DFT results

Formula; Functional; Remark; E_hop for descent over the step (from the upper edge) [eV]; Energy barrier for an adatom at the upper step edge to descend by exchange with a step-edge atom [eV]
individual Sn adatom at the Hf(0001) B-step with triangular microfacets; r2SCAN+rVV10; "this method missed its lab check on barriers; the program warned about an electronic state; the slab's magnetism may be an artefact"; 0.971; 0.135